First-principles data

compound & symmetry & case & method & remark & result \\
\hline
tetragonal Ag$_2$ZnAsS$_4$ & I-4 & Ge$_\text{As}$, 1 of 4 replaced & LDA & doubtful: it includes the strain energy of another functional's geometry & substitution energy E$_{sub}$ -1.45 eV \\
hexagonal YbAgBi & P6$_3$mc & Pb$_\text{Bi}$, 1 of 12 replaced & r2SCAN & doubtful & length of lattice vector a 4.829 angstrom; cell length c 7.731 angstrom; average of the 10 shortest interatomic distances from the doping site 3.168 angstrom \\